Task: estimate the ωB97M-V//PBE0-D3(BJ) result for the gas-phase reaction Mg(NEt2)2 → MgH(NEt2) + EtN=CHMe (remark: not checked against measurements; the saddle lies below the separated products).
Answer: ΔH‡_298K for a single step 125.3 kJ mol⁻¹, one-step activation free energy at 298 K and 1 bar 126 kJ mol⁻¹, one-step activation free energy at 500 K and 1 bar 125 kJ mol⁻¹ and one-step activation free energy at 700 K and 1 bar 124 kJ mol⁻¹

Task: estimate the B3LYP-D4/C-PCM result for the aqueous cleavage of the Si-H bond of Si(OSiH3)2(SiH3)-H (a cluster model of silicon's native oxide) by HF2⁻ (3 further explicit waters, etchant at 1 mol/L, associative path) (remark: this method missed its lab check; a lower path may exist).
Answer: Gibbs free energy rise ΔG (25 °C, between the two barrier-defining points of ωB97M-V) 100.9 kJ mol⁻¹

Task: estimate the DD-PBE0 on HSE06 geometries result for an O vacancy in corundum (alumina) (charge +1, spin 1/2, about C2 symmetry, nucleus: O with 4 Al at 1.87 to 1.96 Å, 3.25 Å from the atom with the most spin, mean of 2 alike).
Answer: ¹⁷O A_iso -24.4 MHz, anisotropic part b of the ¹⁷O hyperfine interaction (A∥ = a_iso + 2b) -4.64 MHz, CQ(¹⁷O) 2.66 MHz and ∫(ρ↑ − ρ↓) dV over the atom's Voronoi cell 0.038 electrons

Task: estimate the PBEsol (partly with r2SCAN force constants) + T-matrix and Boltzmann transport result for a Cl-on-N substitution in boron nitride (F-43m, no. 216) (charge +1, 1 unpaired electron, no free-carrier scattering) (remark: the same calculation in r2SCAN missed its lab check on dopants that give free carriers; the defect's scattering is probably a little low; leaves out scattering by the defect's spin or reorientation; rough, as a distortion around the defect is nearly unstable; rough, as it relaxed to another structure than r2SCAN's; that move may be an artifact of one k-point).
Answer: lattice thermal conductivity at 300 K for a defect concentration of 1 × 10¹⁷ cm⁻³ 865 W/(m K), lattice component of the thermal conductivity at 300 K with 1 × 10¹⁸ defects per cm³ 835 W/(m K), 300 K lattice thermal conductivity at a defect density of 1E19 cm-3 681 W/(m K), κL at 300 K with 1 × 10²⁰ defects/cm³ 321 W/(m K) and κL at 300 K with 1 × 10²¹ defects/cm³ 86.5 W/(m K)